elementary step Al(acac)(N(CH3)2)2* → Al(N(CH3)2)2* + acac* over RhAl(110) with mixed Al/Rh termination, acac: acetylacetonate | RPBE//rev-vdW-DF2 (remark: the saddle has no imaginary mode on a rigid slab; the barrier may be too low, as DFT didn't follow the whole path; a much lower path may exist; the reactant is unbound in this method, so this means little) | reaction barrier measured from the adsorbed reactant 1.29 eV
the reaction Al(CH3)F* → Al(CH3)* + F* on Al-terminated γ-TiAl(110) | optB88-vdW//rev-vdW-DF2 (remark: the same calculation in rev-vdW-DF2 missed its lab check) | reaction barrier measured from the adsorbed reactant 0.42 eV